Calculated properties

| crystal | system | functional | remark | gas-phase electronic part of the Gibbs energy barrier at 25 °C [kJ/mol] | continuum solvation part of the Gibbs energy barrier at 25 °C [kJ/mol] | zero-point part of the Gibbs energy barrier at 25 °C [kJ/mol] | thermal enthalpy part of the Gibbs energy barrier at 25 °C [kJ/mol] | entropic (-TΔS) part of the Gibbs energy barrier at 25 °C [kJ/mol] |
|---|---|---|---|---|---|---|---|---|
| neutral In–O bond hydrolysis in In(OH)2(H2O)–OIn(OH)2(H2O) (In2O3 cluster model) in water | hydrolytic cleavage in neat water with 3 additional explicit waters | ωB97M-V/SMD//B3LYP-D4 | this method missed its lab check; the metal has fewer neighbors than in many solids, so may react far more easily than its film; the metal may hold too few waters; ωB97M-V's barriers on metals are below measured ones; forms with a further bridge, which can be much lower, were left out | 21.1 | 6.9 | 0.3 | -3.6 | 7.0 |